formula	symmetry	functional	remark	energy of mixing from BaSrHg4 and BaSrCd4 in the F-43m structure [meV/atom]
BaSrCd3Hg	R3m	AM05	doubtful: it includes the strain energy of another functional's geometry	-9.974